Formula	Case	Functional	Remark	Result
Σ9 (114)[1-10] symmetric tilt grain boundary in bcc Nb	-	r2SCAN	not checked against measurements; a lower structure may exist	work of separation of the interface 3.89 J/m^2
Ru(0001)/B/Ru(0001) sandwich (hcp Ru, 12.3 B atoms per nm²)	stack given from the bottom upwards, close-packed rows aligned	RPBE	the same calculation in r2SCAN missed its lab check; an idealized interface; the parted faces rebuild	work of separation W_sep at the weakest plane 4.63 J/m^2
Σ13 (320)[001] symmetric tilt grain boundary in rutile TiO2	-	PBEsol	not checked against measurements; may depend on the cell's size	work of separation of the interface 0.47 J/m^2
Σ25[112̄](534) STGB in BCC Mo	-	RPBE	not checked against measurements	work of separation of the interface 3.96 J/m^2